With DFT-PBE, we obtain for V3Co4NiSi4 [Pm] (under biaxial strain of -1.6% in the (001) plane) a unit-cell parameter a of 5.769 angstrom, a lattice parameter b of 3.510 angstrom, a c of 6.942 angstrom, a density of 6.610 g/cc, a mean nearest-neighbour distance of 2.311 angstrom and a d_min(V–first shell) of 2.484 angstrom.